At the PBEsol level, ordered Zr$_{1.5}$Ti$_{1.5}$Ir (#155) shows a mean atomic volume of 17.2 Å³/atom.